Simulation summary

amorphous InGaZnO4 generated with a cooling rate of 3 K/ps, Zn atom (neighbours O at 1.93, 1.95 and 2.10 Å; H at 1.60 Å; nearest metal Ga at 2.78 Å; 1.6 Å from the defect) at interstitial H (charge -1; as H on metal; nearest metals Zn at 1.6 Å, Ga at 2.0 Å, Zn at 2.2 Å, Zn at 2.8 Å and Ga at 2.9 Å) / HSE06 on r2SCAN geometries (remark: such values missed their lab check; a learned potential made the glass; usually not the lowest form at this charge) / ⁶⁷Zn C_Q: 35.0 MHz / EFG asymmetry parameter η: 0.40